Calculated properties

## Mg2Al2S5 (P-3m1, trigonal), at a temperature of 600 K
r2SCAN+rVV10 results
median phonon MFP for thermal transport: 13 nm
median group velocity of heat-carrying phonons: 3.3 km/s
median relaxation time of heat-carrying phonons: 3.8 ps

## TaPt2 (Cmcm, orthorhombic), at a temperature of 300 K
DFT (r2SCAN) results
median phonon MFP for thermal transport: 10 nm
median group velocity of heat-carrying phonons: 2.0 km/s
median relaxation time of heat-carrying phonons: 4.3 ps